Calculations on an orthorhombic Co2N(100) slab (Pnnm) (d_slab = 6.3 Å) with TASK yield a calculated band gap Eg of 0.00 eV. Calculations on monoclinic Al8AsCd2P5Sb2Se2 (Pm) with DFT-PBEsol yield a calculated band gap Eg of 0.61 eV.